{"formula": "indium phosphide InP", "case": "Sb-on-In substitution (SbIn), charge state +1, 1 unpaired electron, free-carrier scattering neglected, defect concentration 1 × 10²⁰ cm⁻³", "xc": "PBEsol (partly with r²SCAN force constants) + T-matrix and Boltzmann transport", "remark": "the same calculation in r2SCAN missed its lab check on dopants that give free carriers; the defect's scattering is probably a little low; leaves out scattering by the defect's spin or reorientation; from a small supercell, whose images affect the defect strongly", "lattice thermal conductivity κ_L at 300 K for a boundary mean free path of 20 nm [W/m·K]": 3.63, "lattice thermal conductivity κ_L at 300 K for a boundary mean free path of 100 nm [W/m·K]": 7.49, "lattice thermal conductivity κ_L at 300 K for a boundary mean free path of 1000 nm [W/m·K]": 13.0}
{"formula": "cubic BAs", "sg": "F-43m", "case": "Mo-on-B substitution (MoB), q = -1, without phonon-carrier scattering", "xc": "PBEsol (partly with r²SCAN force constants) + T-matrix and Boltzmann transport", "remark": "the same calculation in r2SCAN missed its lab check on dopants that give free carriers; from a small supercell, whose images affect the defect strongly", "300 K lattice thermal conductivity at a defect density of 1E17 cm-3 [W/m·K]": 1230, "lattice thermal conductivity at 300 K for a defect concentration of 1 × 10¹⁸ cm⁻³ [W/m·K]": 1030, "κ_L at 300 K with 1 × 10¹⁹ defects/cm³ [W/m·K]": 469, "lattice heat conductivity for 1 × 10²⁰ defects per cubic centimetre at 300 K [W/m·K]": 127, "lattice thermal conductivity κ_L (300 K, 1e21 defects/cm³) [W/m·K]": 40.1}
{"formula": "MgO", "sg": "Fm-3m", "case": "Li on Mg's site, charge -1, no free-carrier scattering, 1e20 defects/cm³", "xc": "PBEsol (partly with r²SCAN force constants) + T-matrix and Boltzmann transport", "remark": "the same calculation in r2SCAN missed its lab check on dopants that give free carriers; the defect's scattering is probably a little low", "lattice thermal conductivity κ_L at 300 K including only the force-constant perturbation of the defect [W/m·K]": 47.2}
{"formula": "4H-SiC", "case": "Pd-on-Si substitution (PdSi), hexagonal Si position in the 4H lattice, charge q = -1, 3 unpaired e⁻, free-carrier scattering omitted, defects at 1E20/cm3", "xc": "PBEsol (partly with r²SCAN force constants) + T-matrix and Boltzmann transport", "remark": "the same calculation in r2SCAN missed its lab check on dopants that give free carriers; the defect's scattering is probably a little low; leaves out scattering by the defect's spin or reorientation; from a small supercell, whose images affect the defect strongly", "lattice thermal conductivity perpendicular to the c axis at 300 K [W/m·K]": 159, "κ_L ∥ c at 300 K [W/m·K]": 140}